Calculated properties

At the r2SCAN+rVV10 level, a shorted capacitor of polar (Pca21) Hf0.5Zr0.5O2 (111) between Ru(0001) electrodes (6 cation planes thick, ordered alloy, hcp Ru strained to fit the film, abrupt single-domain model, polarization counted from cubic fluorite, with 1/4 O added for each outermost cation at its top interface, polarized away from the top interface, at the interface that the polarization points away from) (remark: not checked against measurements) shows a surface density of contacts between the film's O and the electrode's Ru of 15.5 per nm², a minimum distance between O in the film and Ru in the electrode of 1.97 Å, an average O–Ru contact length (O in the film, Ru in the electrode) of 2.11 Å, a surface density of contacts between the film's Hf and the electrode's Ru of 15.5 per nm², a minimum distance between Hf in the film and Ru in the electrode of 3.13 Å and an average Hf–Ru contact length (Hf in the film, Ru in the electrode) of 3.51 Å.